Computed values

a 3-atom Nb cluster on bare C54-TiSi2(001), lowest form found, including any reaction with the surface; RPBE (remark: the same calculation in r2SCAN+rVV10 missed its lab check; may include a change of the surface itself; it reacts with the surface, and a lower structure may well be missing; the thin slab distorts; the surface is metastable, as it has a lower form); binding energy per atom against isolated adatoms (positive if bound): -1.32 eV; energy per atom relative to the bulk metal: -0.15 eV; binding energy per atom against free atoms (positive if bound): 6.53 eV
Pd ad-cluster of 5 atoms on a freestanding MoS2 sheet one layer thick, lacking one in 16 of its top S atoms, lowest-energy structure found, unreacted with the surface; rev-vdW-DF2 (remark: the same calculation in r2SCAN+rVV10 missed its lab check; each separated part has a vacancy of its own); binding energy per atom against isolated adatoms (positive if bound): -1.19 eV; energy to detach one atom as an isolated adatom: -1.31 eV; energy to split into adsorbed clusters of 3 and 2 atoms: -0.86 eV
InP(110)-supported W_3 cluster (bare support), most stable isomer identified, with any surface reaction; r2SCAN+rVV10 (remark: this method missed its lab check; an atom lies within the surface; may include a change of the surface itself; the lowest form lies wholly beneath the top layer; it reacts with the surface, and a lower structure may well be missing); binding energy per atom against isolated adatoms (positive if bound): 0.96 eV
supported Pt_5 cluster on the θ-TaN(0001) surface with a complete NH layer in the next N positions, lowest-energy structure found, unreacted with the surface; RPBE (remark: the same calculation in r2SCAN+rVV10 missed its lab check; another search's cluster is lower in this method; a larger cell may hold a lower, longer shape; rests on an intact structure that is metastable against reacting with the surface; an idealized termination); binding energy per atom against isolated adatoms (positive if bound): 1.79 eV; energy to detach one atom as an isolated adatom: 3.04 eV; energy per atom relative to the bulk metal: 1.88 eV; binding energy per atom against free atoms (positive if bound): 2.95 eV; energy to split into adsorbed clusters of 3 and 2 atoms: 2.32 eV